First-principles data

## amorphous HfO2 with 6.7 OH per nm², reaction O-H* + Hf(MeCp)2Me(OMe) → O-Hf(MeCp)2Me* + MeOH (Hf(MeCp)2Me(OMe) = methoxo(methyl)bis(methylcyclopentadienyl)hafnium) at a full inhibitor layer of ethanol (bound by EtOH + OH* → C2H5O* + H2O; 5.9 per nm²), 1.19 nm² cell, gas at 10 Pa
transition-state theory on rev-vdW-DF2//r2SCAN+rVV10 results
remark: not checked against measurements; a surface atom is drawn up, over an unknown barrier; one patch of a glass that a learned potential made; the separated products may be too high; with estimated vibrations
Arrhenius activation energy of the gaseous product's desorption step, 250 °C: 0.30 eV
base-10 logarithm of the product desorption rate constant in s⁻¹ at 250 °C: 12.8

## amorphous SiO<sub>2</sub> with 4.1×10¹⁴ OH/cm², reaction [C6H5O]* + MoCl5 → Cl* + [C6H5O]MoCl4 at a full inhibitor layer of phenol (bound by phenol + OH* → C6H5O* + H2O; 4.1 per nm²), less one molecule per cell,, 1.45 nm² supercell, gas pressure 10 Pa
transition-state theory on r2SCAN+rVV10 results
remark: not checked against measurements; one patch of a glass that a learned potential made; the slab has a lower form; with estimated vibrations
Arrhenius activation energy of the gaseous product's desorption step, 400 °C: 0.88 eV
log10(A<sub>des</sub> / s⁻¹) for the gaseous product at 400 °C: 19.6
base-10 logarithm of the product desorption rate constant in s⁻¹ at 400 °C: 13.0